DFT results

hexagonal Sr₄Al₅ (space group No. 194) | r2SCAN | states at the Fermi level: 0.50 per eV per atom
HfTiN2Br2 (space group Pmm2) | r2SCAN+rVV10 shifted to the HSE06 gap | calculated onset above band gap: 0.00 eV | onset of direct absorption at 10 per μm: 3.31 eV | efficiency of an ideal solar cell 0.5 μm thick by direct absorption: 21.3 %
tetragonal Sr₆P₃O₂ (space group No. 139) | r2SCAN+rVV10 | electrons per atom (filled shells, P 3p): 4.8 | band centre from the Fermi level (filled shells, P 3p): -0.69 eV | electrons per atom (filled shells, O 2p): 5.4 | band centre from the Fermi level (filled shells, O 2p): -2.26 eV
Pd2Si (space group R-3m) | r2SCAN | field gradient Vzz (Si): 2.93 ×10²¹ V/m² | field gradient's asymmetry (Si): 0.00
hexagonal Ti₄InAlC₂ (space group No. 187) | r2SCAN | volume: 14.4 Å³ per atom
tetragonal Pd₅AuZn₄ (space group No. 123) | r2SCAN | colour CIELAB (L*): 80 | colour CIELAB (a*): 3 | colour CIELAB (b*): 7 | colour CIELAB (C*): 8
C24H18Cl4N2O8 (space group P-1) | HSE06 | calculated least direct gap: 1.60 eV | calculated band gap with spin-orbit coupling: 1.58 eV
trigonal MgSc₂S₃ (space group No. 164) | r2SCAN | volume: 17.7 Å³ per atom